DFT results

Crystal & Space group & System & Method & Result \\
\hline
Ga6N2P3As & Cm & - & r2SCAN meta-GGA & energy of formation -0.37 eV/atom \\
Zr3STe5 & P3m1 & - & rev-vdW-DF2 & volume 28.6 Å³/atom \\
SrPtGa2Ge & I4mm & under an applied pressure of 10 GPa & r2SCAN meta-GGA & lattice constant a 4.173 Å; lattice constant c 10.64 Å; density 8.869 g/cm³; mean distance to the nearest neighbour 2.585 Å; mean distance from the Ge site to its 5 nearest neighbours 2.577 Å \\
Hf2ZrVMn2Si4 & Cm & +1.6% [010] uniaxial strain & PET-OMAD-S (machine-learned potential) & volume 15.0 Å³/atom \\
Cs2GeF6 (caesium hexafluorogermanate) & Fm-3m & - & evGW@r²SCAN & calculated band gap 12.09 eV \\
Sc4Sb3Se & Cmmm & - & PET-OMAD-S (machine-learned potential) & bulk modulus 73 GPa \\
BaSrHgGe & F-43m & - & GGA-PBEsol & Poisson's ratio (Hill average) 0.244; longitudinal speed of sound in a polycrystal 3.095 km/s; transverse speed of sound in a polycrystal 1.800 km/s; elastic Debye temperature 189.4 K \\
AlBN2 & P3m1 & - & r2SCAN meta-GGA & volume 8.2 Å³/atom \\